First-principles data

[HSE06] NiPdCo4(110) surface (Amm2, orthorhombic), thickness t = 6.4 Å (remark: doubtful: it includes the strain energy of another functional's geometry): γ_surf = 1.28 J/m2
[r2SCAN] Ni9W4(10-11) surface (R-3m, rhombohedral), thickness t = 11.8 Å: γ_surf = 2.79 J/m2
[HSE06] PtRuO4(010) surface (P2_1/c, monoclinic), thickness t = 4.5 Å (remark: doubtful: it includes the strain energy of another functional's geometry): γ_surf = 1.81 J/m2
[PET-MAD-S 1.6 (machine-learned potential)] AlPt6Y2(001) surface (C2/m, monoclinic), thickness t = 18.0 Å: γ_surf = 0.99 J/m2
[HSE06] PtY5Te4(110) surface (I4/mmm, tetragonal), thickness t = 11.9 Å (remark: doubtful: it includes the strain energy of another functional's geometry): γ_surf = 0.47 J/m2
[WC] La4Br5Cl (C2/m), (010) surface, 8.0 Å film (remark: doubtful: it includes the strain energy of another functional's geometry): γ_surf = 0.58 J/m2
[r2SCAN-L] Pd4CaGe2(001) surface (P4_2/mnm, tetragonal), thickness t = 5.8 Å (remark: doubtful: it includes the strain energy of another functional's geometry): γ_surf = 1.20 J/m2
[PBEsol] TaCo6Si6 (P6/mmm), (10-11) surface, 7.3 Å film: γ_surf = 2.38 J/m2